formula  symmetry  system  method  remark  result
MgCu2Zn4 intermetallic  I4/mmm  -  r2SCAN+D4  -  average volume per atom 14.0 Å^3/atom
Cu5Al2 intermetallic  R-3m  -  BEEF-vdW  -  electronic density of states near the Fermi level (within about 0.2 eV) 0.271 states/eV per atom
Cd6Hg12Zn3Te19I2  Cm  close pair  DFT (PBEsol)  doubtful: the reference from which the result counts may be unsound  E_int of the pair (< 0 for attraction) 0.361 eV
Hf2AgZn2  P4/mbm  (100) surface, 10.0 Å film  optB88-vdW  -  work function φ 3.92 eV
Ca2Pd3Ga  R-3m  -  r2SCAN meta-GGA  -  electronic density of states near the Fermi level (within about 0.4 eV) 0.376 states/eV per atom
FeCoPt2  Cm  -  DFT (PBEsol)  -  ΔHf -0.11 eV atom⁻¹
CoCu2Al intermetallic  C2/m  -  PBEsol+DMFT  -  largest screened d-shell local moment in the paramagnetic phase 0.415 μ_B; max. instantaneous d moment 1.405 μ_B; QP mass enhancement 1.671
Y3NiAl3Ge2 (yttrium nickel aluminum germanide)  P-62m  (10-10) facet, 17.9 Å film  optB86b-vdW  -  work function φ 3.22 eV
PbGe2F6  C2/m  -  r2SCAN meta-GGA  -  average volume per atom 16.9 Å^3/atom
ZnPSeS2  -  sheet  SCAN  -  theoretical widest gap in the density of states around EF 2.387 eV; theoretical E_LUMO − E_HOMO 2.387 eV
BaO3 (barium oxide)  Aea2  P incorporated on the O sublattice (PO) (5-fold site), 16.7% P  r2SCAN meta-GGA  -  total magnetization of the cell 1 μ_B; highest spin moment of any atom 0.120 μ_B
NiNbO4 (nickel niobium oxide)  C2/m  (001) facet, 18.4 Å film  r2SCAN meta-GGA  -  work function φ 6.56 eV